Calculated properties

r²SCAN predicts that Al-on-Zn substitutional defect near the amorphous Al₂O₃/amorphous InGaZn₄O₇ heterointerface (site in the amorphous Al₂O₃ film, 0.0 Å off interface 2, CN = 3 (O)) (remark: one site in one model; shallow levels aren't counted) has an only stable charge state within the gap of amorphous InGaZn₄O₇ of 1 e.